DFT results

Calculations on the YSc$_2$S$_3$(11$\bar{2}$0) surface in P$\bar{3}$m1 (7.4 Å thin film) with HSE12s yield a theoretical band gap E$_g$ of 0.0 eV.
Calculations on a neutral Si$_{Cu}$ center (next to 8 Cu and 2 Si) in CaCu$_{11}$Si in P$\bar{1}$ (26-atom host supercell, chemical potentials taken from the elemental phases) with DFT (LDA) (remark: doubtful: it includes the strain energy of another functional's geometry) yield an E$_{form}$ of 0.0 eV.